{"compound": "AuRaTeF", "space_group": "P4/nmm, No. 129", "method": "r2SCAN", "electron effective mass m* [m_0]": 0.31}
{"compound": "Al₄AgZnAu₄Sr₂", "space_group": "C2/m, No. 12", "method": "r2SCAN", "distance from aluminum to the closest atom in its first coordination shell [Å]": 2.536, "longest center-to-vertex distance in the Al coordination polyhedron [Å]": 2.848}
{"compound": "6H hexagonal perovskite Ta₂SrBa₃O₉", "method": "PBEsol", "low-frequency dielectric constant": 19.9}
{"compound": "MgV4AlC2", "space_group": "P-6m2", "method": "LDA", "E_form [eV/atom]": -0.43}
{"compound": "In₂Ir₃CoZr₂", "space_group": "C222, No. 21", "system": "+3% (010) biaxial strain", "method": "LDA", "calculated band gap E_g [eV]": 0.00}
{"compound": "GaAl₃GeAs₂Se", "space_group": "Cm, No. 8", "method": "HSE06", "density [g/cm3]": 4.007, "mean nearest-neighbour distance [Å]": 2.448, "cell length a [Å]": 8.081, "b-axis length [Å]": 8.070, "lattice parameter c [Å]": 7.002, "β (conventional cell) [deg]": 124.8}
{"compound": "Ba2SeH2", "space_group": "I4/mmm", "method": "PBEsol", "volume [Å^3/atom]": 23.3}
{"compound": "Al₃InP₃As", "space_group": "P3m1, No. 156", "method": "PET-MAD-S 1.6 (machine-learned potential)", "E_form [eV/atom]": -0.59}
{"compound": "Pb₄S₂SeTe", "space_group": "C2/m, No. 12", "method": "PET-OMat-S (machine-learned potential)", "remark": "without LO-TO splitting", "ω_max(Γ) [cm^-1]": 174}
{"compound": "Cu₃W", "space_group": "Pmm2, No. 25", "method": "r2SCAN", "E_form [eV/atom]": 0.36}
{"compound": "Hf₃Te₂Se", "space_group": "R32, No. 155", "method": "PET-OMat-S (machine-learned potential)", "lowest zone-centre optic mode frequency (negative when imaginary) [cm^-1]": 89.39}
{"compound": "Zn₅MgS₄Se₂", "space_group": "P3m1, No. 156", "method": "PBEsol", "second-order elastic constant C13 [GPa]": 41.70, "second-order elastic constant C33 [GPa]": 130.7, "second-order elastic constant C44 [GPa]": 22.26, "Hill-averaged Poisson ratio": 0.321, "longitudinal sound speed in the polycrystalline material [km/s]": 5.011, "polycrystalline transverse sound velocity [km/s]": 2.575}
{"compound": "VHfP", "space_group": "P-62m, No. 189", "method": "HISS", "calculated band gap E_g [eV]": 0.00}
{"compound": "Zn₅Rb", "space_group": "P6/mmm, No. 191", "method": "rev-vdW-DF2", "density of electronic states g(E) within roughly 0.2 eV on either side of the Fermi level [states/eV per atom]": 0.425}
{"compound": "Cs2CdSnI6", "space_group": "Fm-3m", "method": "WC", "electron effective mass m* [m_0]": 0.18}
{"compound": "ZnAu₂Y₃", "space_group": "P4/mmm, No. 123", "method": "r2SCAN+SOC", "calculated band gap E_g [eV]": 0.00}